Simulation summary

r²SCAN predicts that a complex of an oxygen vacancy and a substitutional silicon impurity at the yttrium site in cubic yttrium(III) oxide (space group No. 206) (charge +2, C1 symmetry, local vibrational mode: the 2nd highest of 4) (remark: its lab check passed, but had no case like this) has a change in harmonic wavenumber when the defect's silicon-28 atom is replaced by silicon-30 of -11.4 cm-1.
r²SCAN gives Li on Ga's site next to Si on Ga's site in wurtzite GaN (space group P63mc) (charge 0, Cs symmetry, local vibrational mode: the 9th highest of 11, in a phonon gap) (remark: its lab check passed, but had no case like this) a change in harmonic wavenumber when the defect's silicon-28 atom is replaced by silicon-30 of -5.9 cm-1.
r²SCAN predicts that a complex of interstitial hydrogen and an arsenic vacancy in zinc-blende aluminium arsenide (space group No. 216) (charge 0, C2v symmetry, local vibrational mode: the 2nd highest of 7, a bend or wag of H across its bonds to Al and Al) (remark: the cell may be too small; may depend on the cell's size and k-points) has a harmonic frequency shift on replacing the defect's hydrogen with deuterium of -201.7 cm-1 and a harmonic H/D frequency ratio with the defect's H replaced by D of 1.398.